DFT results

Within BLYP, a Pt-on-Ni substitution in NiZrSi (P4/nmm) (site fraction 1/8) is found to have a density of states within about 0.4 eV of the Fermi level of 0.616 states/eV per atom.